Simulation summary

Q: What does PBEsol give for As2IrLa [R-3m] (remark: doubtful)?
A: The density of states within about 0.2 eV of the Fermi energy is 0.069 states/eV per atom.

Task: estimate the r2SCAN result for a (110)-oriented surface of FeNi4Pd [C2/m] (12.8 Å slab).
Answer: average nearest-neighbour interatomic distance 2.444 Å, z_max − z_min of the slab's atomic positions 11.58 Å and minimum interatomic distance 2.347 Å

Q: What does PET-MAD-S 1.6 (machine-learned potential) give for sulfur at the selenium position in famatinite-type AsCu3Se4 (on 1 of 16 sublattice sites)?
A: The substitution energy is -0.19 eV.

Task: estimate the rMS-RPBEl result for MgYPdAu [F-43m].
Answer: density of states within about 0.2 eV of the Fermi energy 0.561 states/eV per atom and ⟨vF⟩ 7.150 10⁵ m/s

Task: estimate the LDA result for a (110)-oriented surface of AgMg4Sc3 [P4/mmm] (7.4 Å slab) (remark: doubtful: it includes the strain energy of another functional's geometry).
Answer: surface energy per unit area 1.26 J m-2

Q: What does PBEsol give for BaTiV2O8 [C2/m]?
A: The wavenumber of the lowest-lying optical phonon at the Brillouin zone centre (negative if imaginary) is 26.06 cm^-1.

Q: What does PBEsol give for rhenium at the manganese position in MnNi5Sb [P4/mmm] (on 1 of 4 sublattice sites)?
A: The unit cell dimension a is 3.532 Å, the lattice parameter c is 7.196 Å, the ⟨d⟩ from the doped site to its 12 NNs is 2.486 Å and the volume change per atom is 1.155 %.

Task: estimate the PBEsol result for Co3Cu10Ni3 [Cmmm].
Answer: net magnetic moment μ 0.35 μB/atom